Pb2CdO2F2 [C2/m] by HSE -> calculated E_g (monolayer) 4.56 eV
HITeTh [R3m] by r2SCAN+rVV10 -> calculated E_g (monolayer) 2.20 eV, calculated minimum direct band gap of the monolayer 2.39 eV
Ac2GeBr2 [P-3m1] by HSE -> calculated E_g (monolayer) 0.99 eV
Br2ClCr [C2/m] by HSE -> calculated E_g (monolayer) 3.35 eV